When Ga2 In4 O9 in C2/c is calculated with HSE06, the volume is 12.1 Å^3/atom.
We ran r²SCAN on Al1 Gd3 S6 in Cmc21 and found that its formation enthalpy is -2.10 eV per atom.
We ran HSE06 with spin-orbit coupling on As2 Cd2 Sr1 in P63/mmc and found that its offset of the lowest direct bandgap above the fundamental bandgap (HSE06 hybrid functional with spin–orbit interaction) is 0.00 eV and its HSE06 energy gap without minus with spin-orbit interaction is 0.02 eV.
We ran r²SCAN on the Ga2 S1 Se1 (112) surface in C2/c and found that its surface energy per unit area is 0.18 J/m2.
We ran r²SCAN on the (010) face of scandium borate (ScBO3) in C2/c and found that its VBM depth below vacuum is 7.00 eV.
When Ga2 Ge2 N2 Na1 Th2 in P-3m1 is calculated with r2SCAN+rVV10, the calculated density is 7.04 g cm⁻³, the decomposition energy (negative if stable) is 9 meV atom⁻¹, the E_coh is 5.14 eV per atom and the electronic DOS g(EF) is 0.25 per eV per atom.
When a neutral Pt vacancy in Al1 Nb1 Pt1 in F-43m is calculated with r²SCAN, the vacancy formation energy of the most electronegative element is 5.12 eV and the change in net magnetic moment per vacancy is 0.00 μ_B.
When a H interstitial defect in Bi1 Cu1 I4 in P4122 is calculated with the study of a defect (r2SCAN+rVV10, against HSE06's band edges), the defect formation energy at mid-gap under the most favorable growth conditions is 1.66 eV.
We ran r²SCAN on the (20-1) surface of Zn12As7Te2 in Cm and found that its surface energy per unit area is 0.45 J/m2.
We ran r²SCAN on Bi7 C20 In9 Pb4 Te1 Ti8 Zr28 in Cm and found that its calculated Eg is 0.00 eV.
When Be2 Te3 Zn1 in Cc is calculated with HSE06, the calculated Eg is 2.77 eV.
We ran r2SCAN+U on ZnMo2O4 in Fd-3m and found that its net spin moment is 0.00 μB per atom.
We ran r2SCANh on Be6 P1 S13 Tl1 Zn7 in R3 and found that its calculated SOC-corrected band gap is 2.48 eV, its calculated density is 3.88 g cm⁻³ and its decomposition energy (negative if stable) is 120 meV atom⁻¹.
We ran r²SCAN on CaY2Zr2C3 in P63/mmc and found that its surface energy of the most stable facet and termination is 0.89 J/m2 and its work function ϕ of the energetically favoured termination of the easiest-to-form crystal face is 3.55 eV.
We ran HSE06 on Gd1 N4 Na1 Si2 in Pca21 (remark: the magnetic order is undecided) and found that its maximum local moment m_max is 6.92 μ_B, its μ_0M_s is 0.86 T and its lowest energy among non-FM spin configurations, referenced to FM is 0.0 meV per magnetic atom.
We ran r²SCAN on Cs2 Hf1 O4 in Cmcm and found that its formation enthalpy is -2.30 eV per atom.
When a neutral O vacancy in LiBiW2O8 in P2/c is calculated with r²SCAN, the change in net magnetic moment per vacancy is 0.00 μ_B.
We ran r²SCAN on the Bi6 O20 P4 Sr1 (1-22) surface in P-1 and found that its surface energy per unit area is 0.68 J/m2.
When Al1 B1 O4 Zn1 in Pnma is calculated with r2SCANh, the formation enthalpy is -2.62 eV per atom.
When the Ag1 Al4 Ga7 Ti4 (010) surface in Pmmm is calculated with r²SCAN, the surface energy per unit area is 1.65 J/m2.
When the tau-manganese aluminum (101) surface is calculated with r²SCAN, the work function φ is 4.65 eV.
We ran r²SCAN on the Ni2 Si1 Ta3 (110) surface in Fd-3m (non-spin-polarized) and found that its surface energy per unit area is 2.78 J/m2.
We ran PBEsol on the (103) surface of Cu4O3(O2) in P-4m2 and found that its surface energy per unit area is 0.79 J/m2.
When Hf1 Mg1 N2 in I41/amd is calculated with HSE06, the calculated Eg is 1.78 eV.